First-principles data

LuSb2O4I in P4/mmm, #123; r2SCAN shifted to the HSE06 gap; static index of refraction (electronic only) 2.59; electronic dielectric constant 6.70; real refractive index (589 nm) 2.92; optical birefringence (λ → ∞) 0.095; Δn at 589 nm 0.193; direct absorption onset at α = 1 μm⁻¹ 2.13 eV
MnONH in R3m, #160; r2SCAN+rVV10 shifted to the HSE06 gap; static index of refraction (electronic only) 2.47; electronic dielectric constant 6.09; real refractive index (589 nm) 2.61; optical birefringence (λ → ∞) 0.350; Δn at 589 nm 0.420; Abbe number 14
Ba2CeBe2P4 in C2/m; r2SCAN shifted to the HSE06 gap; static index of refraction (electronic only) 3.29; electronic dielectric constant 10.8; real refractive index (589 nm) 3.39; optical birefringence (λ → ∞) 0.307; Δn at 589 nm 0.448; direct absorption onset at α = 1 μm⁻¹ 1.46 eV
BaH2Cl4 in Fddd, #70; r2SCAN+rVV10 shifted to the HSE06 gap; static index of refraction (electronic only) 1.68; electronic dielectric constant 2.83; real refractive index (589 nm) 1.71; optical birefringence (λ → ∞) 0.141; Δn at 589 nm 0.151; Abbe number 44
Li4As2O7 in P-1; r2SCAN shifted to the HSE06 gap; static index of refraction (electronic only) 1.63; electronic dielectric constant 2.65; real refractive index (589 nm) 1.64; optical birefringence (λ → ∞) 0.011; Δn at 589 nm 0.012; Abbe number 57
Na3SmMn3O3(AsO4)3 in P63/m, #176; r2SCAN+U shifted to the HSE06 gap; static index of refraction (electronic only) 1.83; electronic dielectric constant 3.35; real refractive index (589 nm) 1.88; optical birefringence (λ → ∞) 0.093; Δn at 589 nm 0.111; Abbe number 22
ordered Cs0.5Li0.5PuF4 in P2/m, #10; r2SCAN shifted to the HSE06 gap; static index of refraction (electronic only) 1.53; electronic dielectric constant 2.34; real refractive index (589 nm) 1.54; optical birefringence (λ → ∞) 0.027; Δn at 589 nm 0.031; Abbe number 52
Na2Cr2TiSe6 in C2/m, #12; r2SCAN shifted to the HSE06 gap; static index of refraction (electronic only) 3.04; electronic dielectric constant 9.24; real refractive index (589 nm) 3.07; optical birefringence (λ → ∞) 0.694; Δn at 589 nm 0.053; direct absorption onset at α = 1 μm⁻¹ 1.37 eV
Ba3Ti3O8 in P-1, #2; r2SCAN+U shifted to the HSE06 gap; static index of refraction (electronic only) 2.58; electronic dielectric constant 6.67; real refractive index (589 nm) 2.34; optical birefringence (λ → ∞) 0.391; Δn at 589 nm 1.130; direct absorption onset at α = 1 μm⁻¹ 1.29 eV
C10H18CdO9 in C2/c, #15; r2SCAN+rVV10 shifted to the HSE06 gap; static index of refraction (electronic only) 1.65; electronic dielectric constant 2.72; real refractive index (589 nm) 1.68; optical birefringence (λ → ∞) 0.155; Δn at 589 nm 0.172; Abbe number 34
Sr2LuNbO6 double perovskite; r2SCAN shifted to the HSE06 gap; static index of refraction (electronic only) 2.02; electronic dielectric constant 4.07; real refractive index (589 nm) 2.06; optical birefringence (λ → ∞) 0.008; Δn at 589 nm 0.009; Abbe number 33
NbOF3 in Aem2; r2SCAN+rVV10 shifted to the HSE06 gap; static index of refraction (electronic only) 1.84; electronic dielectric constant 3.40; real refractive index (589 nm) 1.89; optical birefringence (λ → ∞) 0.109; Δn at 589 nm 0.140; Abbe number 28
Tl2UCl6 in C2/m, #12; r2SCAN+U shifted to the HSE06 gap; static index of refraction (electronic only) 1.85; electronic dielectric constant 3.44; real refractive index (589 nm) 1.89; optical birefringence (λ → ∞) 0.048; Δn at 589 nm 0.054; Abbe number 30
K2Zn5P4 in Cmcm, #63; r2SCAN shifted to the HSE06 gap; static index of refraction (electronic only) 3.04; electronic dielectric constant 9.27; real refractive index (589 nm) 3.51; optical birefringence (λ → ∞) 0.110; Δn at 589 nm 0.154; direct absorption onset at α = 1 μm⁻¹ 2.32 eV
Na3Dy3SnSe8 in R-3m, #166; r2SCAN+rVV10 shifted to the HSE06 gap; static index of refraction (electronic only) 2.54; electronic dielectric constant 6.44; real refractive index (589 nm) 2.73; optical birefringence (λ → ∞) 0.255; Δn at 589 nm 0.402; direct absorption onset at α = 1 μm⁻¹ 0.85 eV
NaAcOsO6 in P312, #149; r2SCAN shifted to the HSE06 gap; static index of refraction (electronic only) 2.44; electronic dielectric constant 5.97; real refractive index (589 nm) 2.80; optical birefringence (λ → ∞) 0.073; Δn at 589 nm 0.166; direct absorption onset at α = 1 μm⁻¹ 2.42 eV
rock-salt manganese telluride in Fm-3m, #225; r2SCAN+rVV10 shifted to the HSE06 gap; static index of refraction (electronic only) 3.37; electronic dielectric constant 11.4; real refractive index (589 nm) 4.32; direct absorption onset at α = 1 μm⁻¹ 1.90 eV; computed offset of the absorption onset above the band gap 0.97 eV; direct absorption onset at α = 10 μm⁻¹ 2.16 eV [measured: MnTe (P63/mmc): refractive index 3.26 (at 589 nm); MnTe (hexagonal, P63/mmc): electronic permittivity 11.5 (single crystal, 300 K, unpolarised light, Kramers-Kronig of IR reflectance)]
Cs6ZnCl8 in R-3, #148; r2SCAN+rVV10 shifted to the HSE06 gap; static index of refraction (electronic only) 1.66; electronic dielectric constant 2.76; real refractive index (589 nm) 1.68; optical birefringence (λ → ∞) 0.002; Δn at 589 nm 0.003; Abbe number 45
KAgCeCl6 in P-31c, #163; r2SCAN+rVV10 shifted to the HSE06 gap; static index of refraction (electronic only) 1.86; electronic dielectric constant 3.46; real refractive index (589 nm) 2.31; optical birefringence (λ → ∞) 0.125; Δn at 589 nm 0.595; direct absorption onset at α = 1 μm⁻¹ 2.19 eV
Na3HoI6 in C2, #5; r2SCAN+rVV10 shifted to the HSE06 gap; static index of refraction (electronic only) 1.93; electronic dielectric constant 3.71; real refractive index (589 nm) 1.99; optical birefringence (λ → ∞) 0.006; Δn at 589 nm 0.007; Abbe number 21
BaAu2As4 in Fddd, #70; r2SCAN+rVV10 shifted to the HSE06 gap; static index of refraction (electronic only) 3.74; electronic dielectric constant 14.0; real refractive index (589 nm) 4.86; optical birefringence (λ → ∞) 0.350; Δn at 589 nm 0.861; direct absorption onset at α = 1 μm⁻¹ 1.22 eV
Sr2YNbO6 in C2/m; r2SCAN shifted to the HSE06 gap; static index of refraction (electronic only) 2.00; electronic dielectric constant 4.02; real refractive index (589 nm) 2.05; optical birefringence (λ → ∞) 0.020; Δn at 589 nm 0.021; Abbe number 32
Tl2InMoF6 in Pmmn, #59; r2SCAN+U shifted to the HSE06 gap; static index of refraction (electronic only) 1.89; electronic dielectric constant 3.58; real refractive index (589 nm) 1.99; optical birefringence (λ → ∞) 0.099; Δn at 589 nm 0.155; Abbe number 9.7
TlWSbO6 in Ima2, #46; r2SCAN shifted to the HSE06 gap; static index of refraction (electronic only) 2.09; electronic dielectric constant 4.38; real refractive index (589 nm) 2.16; optical birefringence (λ → ∞) 0.015; Δn at 589 nm 0.021; Abbe number 22